Computed values

We ran DFT-HSE06 on NbSi5Mo2Ru4 [No. 139] and found that its density of states within about 0.4 eV of the Fermi level is 0.369 states/eV per atom.

When TaNbPd2 [No. 123] is calculated with DFT-HSE06, the density of states within about 0.4 eV of the Fermi level is 0.566 states/eV per atom, the highest zone-centre vibration of the computed cell is 230.4 cm⁻¹ and the energy of mixing from NbPd and TaPd in the P4/mmm structure is -5.762 meV/atom.

We ran r²SCAN+D3(BJ) on TiTe3 (titanium tritelluride) [No. 11] and found that its density of states within about 0.4 eV of the Fermi level is 0.335 states/eV per atom and its highest zone-centre vibration of the computed cell is 259.3 cm⁻¹.

When Pd9InSb2 [No. 164] is calculated with SOGGA11, the density of states within about 0.4 eV of the Fermi level is 0.412 states/eV per atom.

When NbS2 [C2/m] is calculated with rVV10, the density of states within about 0.4 eV of the Fermi level is 0.556 states/eV per atom and the highest zone-centre vibration of the computed cell is 376.4 cm⁻¹.

We ran DFT-HSE06 on CrMo2Ru6Si3 [No. 71] (remark: doubtful: the cell isn't fully relaxed) and found that its density of states within about 0.4 eV of the Fermi level is 0.265 states/eV per atom, its spin polarisation near the Fermi level is 92.59 % and its largest spin moment on one atom is 2.952 μB.

When Re4S5Se3 [No. 156] is calculated with r²SCAN+D3(BJ), the density of states within about 0.4 eV of the Fermi level is 0.823 states/eV per atom.

We ran DFT-PBEsol on W3VSi2C6 [No. 156] (5 GPa) and found that its density of states within about 0.4 eV of the Fermi level is 0.484 states/eV per atom.

When Ga7NAs6 [No. 160] (lattice parameters set to Ga7NP6 values) is calculated with DFT-HSE06, the density of states within about 0.4 eV of the Fermi level is 0.026 states/eV per atom.

When TiFeCoSi [No. 119] is calculated with DFT-r2SCAN, the density of states within about 0.4 eV of the Fermi level is 0.419 states/eV per atom, the spin polarisation near the Fermi level is 88.21 % and the largest spin moment on one atom is 0.758 μB.

We ran HISS on VMo [Pm-3m] (1 + 1 superlattice) and found that its density of states within about 0.4 eV of the Fermi level is 0.694 states/eV per atom.

We ran rev-vdW-DF2 on Nb2WAlC2 [No. 186] and found that its density of states within about 0.4 eV of the Fermi level is 0.403 states/eV per atom.